[GAM] cubic Pb2AlTaO6 in Fm-3m: elastic constant C44 = 108.8 GPa, Poisson's ratio (Voigt–Reuss–Hill average) = 0.291, polycrystalline longitudinal elastic wave velocity v_l = 5.302 km/s, polycrystalline transverse sound velocity = 2.880 km/s, Debye temperature Θ_D from the average sound velocity = 411.3 K